DFT results

1. ordered ZnIn2Se3.75S0.25 (R3m): DFT-r2SCAN volume 24.7 Å³/atom
2. VCoRu3Al3 (R-3m): DFT-r2SCAN spin polarisation of the current, negative for the minority spin 0.00 %, lowest plasma frequency of any direction 3.96 eV, highest plasma frequency of any direction 3.97 eV, resistivity times mean free path 13.8 10⁻¹⁶ Ω m², resistivity times mean free path, along the best axis 13.5 10⁻¹⁶ Ω m², resistivity times mean free path, along the worst axis 14.4 10⁻¹⁶ Ω m²
3. RhSnF7 (Pnna): DFT-r2SCAN adsorption energy of CO by the try's functional -2.63 eV, length of the adsorbed CO's bond 1.127 Å
4. ZnSc(PO4)(SO4) (I-4m2): DFT-r2SCAN density 4.00 g/cm³, energy above competing phases 69 meV/atom, cohesive energy 5.18 eV/atom
5. CsSc16Hf12B6S24 (P2/m): r2SCAN+rVV10 net moment 0.00 μB/atom
6. Fe4GaAl3 (Cmmm): DFT-r2SCAN energy of formation -0.17 eV/atom
7. Hf4TaN4H (I4/m): DFT-PBEsol computed band gap 0.00 eV
8. RhPd2Au3Be4 (Amm2), (001) surface plane: DFT-r2SCAN (remark: on the RhAu side of (001), next to Rh) barrier to splitting adsorbed H2 in r2SCAN 0.10 eV, transition-state energy for splitting H2 in r2SCAN -0.62 eV
9. CsAgHfTe3 (P2_1/m): r2SCAN+rVV10 density 6.59 g/cm³, energy above competing phases -5 meV/atom, cohesive energy 3.96 eV/atom
10. ScMgPt2 (Fm-3m), V_Mg^{×}: DFT-r2SCAN change of the net moment by a vacancy 0.00 μB
11. Rb2Pd2S3 (Fmmm): r2SCAN+rVV10 density 4.50 g/cm³, energy above competing phases 9 meV/atom, cohesive energy 3.75 eV/atom
12. Hf4TlGaPbN2 (P3m1), (0001) surface: DFT-r2SCAN adsorption energy of whole H2 in r2SCAN -0.33 eV
13. Ni8Al2Si (P4/mmm): DFT-r2SCAN energy above competing phases 44 meV/atom, states at Fermi level 0.50 per eV per atom
14. Y3Si4 (Cmcm), (112) surface plane: r2SCAN+rVV10 surface energy 1.30 J/m2
15. scheelite-type HfGeO4: SCAN energy of formation -2.80 eV/atom
16. Hf14Ru20Ga11 (I4/m): DFT-r2SCAN shear modulus 111 GPa, Young's modulus 282 GPa